DFT results

Compound, Case, Functional, Remark, log₁₀ of the rate coefficient in cm³ molecule⁻¹ s⁻¹ at 100 °C in the high-pressure limit, log₁₀ of the rate coefficient in cm³ molecule⁻¹ s⁻¹ at 200 °C in the high-pressure limit, log₁₀ of the rate coefficient in cm³ molecule⁻¹ s⁻¹ at 300 °C in the high-pressure limit, log₁₀ of the rate coefficient in cm³ molecule⁻¹ s⁻¹ at 400 °C in the high-pressure limit
reaction Ti(CH3)Cl3(g) + SiH2Cl2(g) → Ti(SiHCl2)Cl3(g) + CH4(g), -, transition-state theory with Eckart tunneling on PW6B95-D3(BJ)//ωB97X-D3(BJ), not checked against measurements, -29.7, -26.7, -24.7, -23.3
gas-phase protolysis TaH3Cp2 + CH3OH → TaH3(CH3O)Cp + CpH, -, transition-state theory with Eckart tunneling on PBE0-D3(BJ)//ωB97X-D3(BJ), the same calculation in ωB97M-V missed its lab check on rates, -32.3, -28.4, -25.8, -24.0
Al(CH2)(CH3)Cl + HBr abstraction channel of the gas-phase Br + Al(CH3)2Cl reaction, -, transition-state theory with Eckart tunneling on ωB97M-V//ωB97X-D3(BJ), the pair may be trapped as a complex, -17.7, -16.3, -15.4, -14.7
gas-phase abstraction Sc(Me-amd)3 + H → Sc(CH3NC(CH2)NCH3)(Me-amd)2 + H2, "Me-amd: N,N'-dimethylacetamidinate", transition-state theory with Eckart tunneling on PW6B95-D3(BJ)//ωB97X-D3(BJ), not checked against measurements, -13.8, -13.2, -12.7, -12.4
gas-phase oxidative addition Ir[MeNC(Me)NMe](CO)2 + SiH2Cl2 → Ir[MeNC(Me)NMe](SiH2Cl)Cl(CO)2, "Me-amd: N,N'-dimethylacetamidinate", transition-state theory with Eckart tunneling on PW6B95-D3(BJ)//ωB97X-D3(BJ), the same calculation in ωB97M-V missed its lab check on rates; may be far slower at low pressure, -25.8, -23.7, -22.3, -21.2
protonolysis reaction Ta(NH2)3Cl2(g) + NH3(g) → Ta(NH2)4Cl(g) + HCl(g), -, transition-state theory with Eckart tunneling on PBE0-D3(BJ)//ωB97X-D3(BJ), the same calculation in ωB97M-V missed its lab check on rates, -19.5, -17.7, -16.8, -16.3
protonolysis reaction TaI5 + (CH3)3CNH2 → Ta((CH3)3CNH)I4 + HI in the gas phase, -, transition-state theory with Eckart tunneling on PW6B95-D3(BJ)//ωB97X-D3(BJ), the same calculation in ωB97M-V missed its lab check on rates, -20.7, -19.7, -19.0, -18.4
vapor-phase oxidative addition (OA) step Rh(CH2CHCH2)(CO)2 + CH4 → RhH(CH2CHCH2)(CH3)(CO)2, -, transition-state theory with Eckart tunneling on r²SCAN-D4//ωB97X-D3(BJ), the same calculation in ωB97M-V missed its lab check on rates; may be far slower at low pressure, -33.9, -29.5, -26.5, -24.4